First-principles data

| crystal | space group | theory | result |
|---|---|---|---|
| trigonal CaLa2H8 | P-3m1, no. 164 | r2SCAN | mass density 4.11 g/cc; energy relative to competing phases 37 meV/atom; cohesive energy Ec 3.26 eV atom⁻¹ |
| orthorhombic TlZnBr3 | P212121, no. 19 | r²SCAN+rVV10 | mass density 5.39 g/cc; energy relative to competing phases 11 meV/atom; cohesive energy Ec 2.69 eV atom⁻¹ |
| LaSiI | P-3m1 | vdW-DF3-opt2 | mass density 5.43 g/cc; N(EF) 0.33 per eV per atom |
| tetragonal Zr2SnH3 | P4/nmm, no. 129 | r2SCAN | mass density 6.33 g/cc; cohesive energy Ec 4.09 eV atom⁻¹; N(EF) 0.361 per eV per atom |
| PdCd | P4/mmm | PBE | mass density 10.41 g/cc; energy relative to competing phases -109 meV/atom; cohesive energy Ec 2.64 eV atom⁻¹; N(EF) 0.25 per eV per atom |
| hexagonal HfOsSi | P-62m, no. 189 | r2SCAN | mass density 14.11 g/cc; cohesive energy Ec 7.28 eV atom⁻¹; N(EF) 0.411 per eV per atom |
| Th3RuIr2Sn3 | P-62m | r2SCAN | mass density 12.55 g/cc; energy relative to competing phases -33 meV/atom; cohesive energy Ec 6.25 eV atom⁻¹; N(EF) 0.41 per eV per atom |
| tetragonal Sr2PCl | I41/amd, no. 141 | r²SCAN+rVV10 | mass density 3.44 g/cc; cohesive energy Ec 4.18 eV atom⁻¹ |
| hexagonal V3B4As | P-6m2, no. 187 | r2SCAN | mass density 6.00 g/cc; cohesive energy Ec 5.94 eV atom⁻¹; N(EF) 0.45 per eV per atom |
| monoclinic Ca2Zr5N8 | C2/m, no. 12 | r2SCAN | mass density 5.35 g/cc; energy relative to competing phases 135 meV/atom; cohesive energy Ec 6.38 eV atom⁻¹ |
| cubic La2Mg3Al | P4332, no. 212 | r2SCAN | mass density 3.95 g/cc; energy relative to competing phases 9 meV/atom; cohesive energy Ec 3.01 eV atom⁻¹; N(EF) 0.90 per eV per atom |
| monoclinic MgH2F4 | P21/c, no. 14 | r²SCAN+rVV10 | mass density 2.67 g/cc; energy relative to competing phases 21 meV/atom; cohesive energy Ec 4.03 eV atom⁻¹ |